{"formula": "triclinic C₁₀H₁₀HgI₂N₄", "sg": "P-1", "xc": "HSE06", "calculated minimum direct band gap [eV]": 2.36, "calculated Eg^SOC [eV]": 2.17, "calculated spin-orbit-corrected direct band-gap energy [eV]": 2.17}
{"formula": "orthorhombic Ba₃Bi₄", "sg": "Cmcm", "xc": "r2SCAN+rVV10", "density of states at the Fermi energy [per eV per atom]": 0.22}
{"formula": "NiRh8", "sg": "I4/mmm", "xc": "r2SCAN", "E_f [eV per atom]": 0.0}
{"formula": "cubic Pd₇Au", "sg": "Fm-3m", "xc": "r2SCAN", "NN Pd–Au separation [angstrom]": 2.79, "smallest palladium–palladium separation d_min [angstrom]": 2.79}